DFT results

Within B3LYP-D4/C-PCM, the intermediate in the aqueous cleavage of the Ge-H bond of Ge(GeH3)2F-H (a cluster model of germanium) by water (3 further explicit waters, in pure water, associative path; at this point: adduct) is found to have a Ge-H distance (bond to the leaving group) of 1.536 Å, a Ge-O distance (new bond) of 2.523 Å and an angle between the new bond and the bond to the leaving group of 77 degrees.